Calculated properties

Crystal & Space group & Functional & Enthalpy of formation [eV atom⁻¹] \\
\hline
CoPd2Se2 & Ibam & DFT-r2SCAN & -0.25 \\
LaSi3As5 & Cmcm & r2SCAN+rVV10 & -0.35 \\
Fe3IrCd & C2/m & DFT-r2SCAN & -0.10 \\
Ta38Os14C33 & P-3 & DFT-PBEsol & -0.54 \\
Pd2TiO6 & P2/m & r2SCANh & -1.36 \\
RhVTe2 & P21/m & r2SCAN+rVV10 & -0.39 \\
LaZnO2 & P4mm & DFT-r2SCAN & -2.62 \\
LuPd2 & P6422 & DFT-r2SCAN & -0.89 \\